Simulation summary

amorphous InGaZnO4 (cooled at 3 K/ps), O atom (bonded to 2 In and 1 Zn at 1.88 to 2.09 Å), defect-free, quenched sample 8 / r²SCAN with semicore states (remark: such values missed their lab check; a learned potential made the glass) / nuclear quadrupole coupling constant C_Q of ¹⁷O 5.16 MHz